First-principles data

rhombohedral barium nitride hydride (No. 166) | GGA-PBE | density ρ: 4.96 g/cm³ | E_compound − E_competing phases: -12 meV atom⁻¹ | cohesion energy: 3.34 eV per atom